[r2SCAN] Sc2SiO5 in I4_1/amd: bulk modulus K = 178 GPa